Calculated properties

We ran DFT (r2SCAN) on CaMnAs2 [P4/nmm] and found that its permittivity at 633 nm (ε1) is 3.7 and its permittivity at 633 nm (ε2) is 7.9.

We ran DFT (r2SCAN) on tetragonal GaIr₄Y₂Si₃ [P-4m2] and found that its permittivity at 633 nm (ε1) is -1.1 and its permittivity at 633 nm (ε2) is 20.

We ran DFT (r2SCAN) on tetragonal Zn₂ZrMg [P4/mmm] and found that its permittivity at 633 nm (ε1) is 2.4 and its permittivity at 633 nm (ε2) is 16.

We ran r2SCAN+rVV10 on AgInBi [Immm] and found that its permittivity at 633 nm (ε1) is -23 and its permittivity at 633 nm (ε2) is 25.